Computed values

compound & symmetry & system & method & remark & result \\
\hline
Pb$_2$O$_3$ (0001) surface & No. 148 & Pb termination above 3 O, from the bulk band edges & r2SCAN meta-GGA & - & E$_{vac}$ − E$_{CBM}$ 3.07 eV \\
NiTeF$_2$ & No. 13 & - & r2SCAN+rVV10 & - & nearest-neighbour bond length d(Ni–F) 2.01 Å; minimum Te–Te interatomic distance 2.83 Å \\
BaAg2VSe3S & P1 & (100) surface, ending in half a plane of Ba over S & r2SCAN+rVV10 & - & electron work function 3.36 eV \\
SnPuBr6 & C2/m & - & r2SCAN+rVV10 & - & exfoliation energy normalised by in-plane area 12.2 meV/Å²; energy per atom required to isolate a layer from the bulk 73 meV atom⁻¹; IE (monolayer) 6.49 eV; monolayer EA 6.34 eV \\
LaBiCu$_2$O$_2$Se$_2$ & No. 99 & substitutional F on the O site & DD-RSH-CAM & - & transition level ε(0/+1) measured from the VBM 1.30 eV; transition level ε(0/+1) measured down from the CBM 0.00 eV \\
KZn2BO3Cl2 & R32 & V(B) defect, at the allowed chemical potentials that minimize its formation energy & r2SCAN with HSE06 band edges & - & formation energy with the Fermi level at midgap 4.69 eV \\
InGaN2 & Pmc21 & neutral Ga vacancy, Ga-rich & r2SCAN meta-GGA & - & defect formation energy 6.94 eV \\
Dy3CuGeSe7 & P63 & Zr on Dy's site, in the growth that favours it most & r2SCAN with HSE06 band edges & further charges may be stable & formation energy with the Fermi level at midgap 0.82 eV \\